Simulation summary

formula; symmetry; theory; density of electronic states g(E) within roughly 0.4 eV on either side of the Fermi level [states/eV per atom]
V2Co; I4/mcm; SOGGA11; 1.362